Mg$_{4}$S$_{2}$Se$_{3}$Zn in Imm2, (001)-plane biaxial strain: -1.5% / DFT-r2SCAN / volume 24 Å^3/atom
As$_{2}$HfNbSi$_{2}$ in P4mm / rev-vdW-DF2 / volume 17 Å^3/atom
CuKNa$_{2}$O$_{2}$ in I4/mmm / DFT-r2SCAN / formation energy from the elements -1.3 eV per atom
Ag$_{2}$CdGeS$_{2}$Se$_{2}$ in Fmm2, constrained to the Ag$_{2}$CdSnS$_{2}$Se$_{2}$ lattice / SevenNet-l3i5 (machine-learned potential) (remark: without LO-TO splitting) / maximum zone-center phonon frequency (no LO-TO splitting) 295 cm^-1
Cr2Tl in I4/mmm / DFT-r2SCAN / formation energy from the elements 0.8 eV per atom
bismuth sulphide in R$\bar{3}$c, under uniaxial strain of +0.8% in the [0001] direction / DFT-HSE06 / wavenumber of the lowest-lying optical phonon at the Brillouin zone centre (negative if imaginary) 26.84 cm^-1
Hg$_{4}$MgSe$_{4}$Te in I$\bar{4}$m2, (001)-plane biaxial strain: +2.4% / DFT-HSE06 / theoretical band gap E$_{g}$ 0.3 eV
Cl$_{2}$FrK in R$\bar{3}$m / DFT-r2SCAN / ε$_{∞}$ (isotropic average) 2.381 / direction-averaged n(0) 1.543 / Δn (n$_{e}$ − n$_{o}$) 0.006
KRbTe in P4/nmm / SevenNet-0 (machine-learned potential) / compression modulus 12 GPa
BiO$_{12}$Y$_{6}$ in R$\bar{3}$ / MACE-MPA-0 (machine-learned potential) / volume 14 Å^3/atom
CN$_{5}$Ta$_{6}$ in Amm2 / DFT-r2SCAN / ρ(300 K) 22 μΩ·cm
CuMoNbTi in F$\bar{4}$3m, (001)-plane biaxial strain: +0.5% / TM / volume 15 Å^3/atom
MoRu$_{2}$W in Pmmm / optB88-vdW (remark: without LO-TO splitting) / maximum zone-center phonon frequency (no LO-TO splitting) 215 cm^-1
strontium hexafluoroplumbate(IV) in R$\bar{3}$m, constrained to the SrGeF$_{6}$ lattice / DFT-PBEsol (remark: without LO-TO splitting) / maximum zone-center phonon frequency (no LO-TO splitting) 643 cm^-1
copper(II) metavanadate in P$\bar{1}$, under uniaxial strain of +1% in the [001] direction / HSEsol / theoretical band gap E$_{g}$ 3.4 eV
GaO$_{2}$TeY in P4mm / DFT-r2SCAN / DOS within ~0.2 eV of E$_{F}$ 0.088 states/eV per atom
Zn2SiO4 in Fd-3m / DFT-PBEsol / formation energy from the elements -2.0 eV per atom; vs experiment: Zn2SiO4 (R-3): formation enthalpy = -1636.7 kJ/mol (298 K)
BeMg3SeTeS2 in Cm, +0.8% uniaxial strain along [010] / HSE06+BSE / real part of the complex refractive index at 589 nm with excitonic effects 2.502
Te2As2S in R-3m, at 2 GPa / rev-vdW-DF2 (remark: doubtful) / lattice thermal conductivity parallel to c (300 K) 1.207 W/mK
CSi$_{6}$Sn in Pmm2 / DFT-PBEsol / formation energy from the elements 0.2 eV per atom
delta′-niobium(III) nitride, under uniaxial strain of -0.8% in the [0001] direction / DFT-r2SCAN / ρ$_{0λ}$ within the basal plane 27.49 10⁻¹⁶ Ω m² / ρλ figure of merit for c-axis transport 19.39 10⁻¹⁶ Ω m² / ΔE vs. the undeformed cell 1.359 meV/atom / tension-positive uniaxial stress -4.913 GPa
AlB$_{2}$N$_{3}$ in Cmc2$_{1}$, (001)-plane biaxial strain: +3% / DFT-r2SCAN / cell length a 2.805 Å / lattice parameter b 15.05 Å / unit-cell edge length c 4.290 Å / mass density 3.324 g/cm³ / average nearest-neighbor distance ⟨d$_{NN}$⟩ 1.629 Å / shortest bond length from B to its first coordination sphere 1.565 Å
Mg2NiN2 in C2/m, +1.5% biaxial strain in the (001) plane / MS-B86bl / DOS within ~0.2 eV of E$_{F}$ 0.136 states/eV per atom
Al$_{4}$As$_{4}$SZn in R3m, (0001)-plane biaxial strain: +1.6% / DFT-HSE06 / theoretical band gap E$_{g}$ 2.2 eV
BaSr$_{4}$ in R$\bar{3}$m / AM05 / ρλ figure of merit for c-axis transport 33.80 10⁻¹⁶ Ω m²
ZnGa2SiAs2P2 in Fmm2 / DFT-HSE06 / maximum phonon frequency at Γ (simulation cell) 461.7 cm^-1 / energy relative to the composition-weighted average of ZnGa$_{2}$SiAs$_{4}$ and ZnGa$_{2}$SiP$_{4}$ in their I$\bar{4}$2m forms 8.459 meV/atom
Ni$_{2}$TeY$_{2}$ in P$\bar{6}$m2, +2% biaxial (0001) strain at constant perpendicular cell length / DFT-PBEsol / DOS within ~0.2 eV of E$_{F}$ 1.202 states/eV per atom / ΔE vs. the undeformed cell 9.329 meV/atom / average of the two in-plane principal stresses (tension taken as positive) 3.427 GPa
Bi$_{6}$O$_{12}$W in R$\bar{3}$, under +3% shear between [1$\bar{1}$00] and [11$\bar{2}$0] / DFT-r2SCAN / ΔE vs. the undeformed cell 1.215 meV/atom / tangential stress 0.827 GPa
BaF$_{8}$Ra$_{3}$ in Pm$\bar{3}$m / PET-MAD-S 1.6 (machine-learned potential) / volume 22 Å^3/atom
Ba2Sr2P2O in I4/mmm / PBEsol+D3(BJ) / volume 27 Å^3/atom
GeO$_{4}$Rh in Cmmm, under uniaxial strain of -1% in the [010] direction / DFT-HSE06 / DOS within ~0.2 eV of E$_{F}$ 0.323 states/eV per atom / ΔE vs. the undeformed cell 1.791 meV/atom / tension-positive uniaxial stress -5.896 GPa
HfMgTi$_{2}$ in P4/mmm / PET-MAD-S 1.6 (machine-learned potential) / single-crystal elastic constant C44 54.59 GPa / ν$_{VRH}$ 0.349 / polycrystalline longitudinal elastic wave velocity v$_{l}$ 4.391 km s⁻¹ / polycrystalline transverse sound velocity 2.117 km s⁻¹ / Debye temperature (elastic) 263.3 K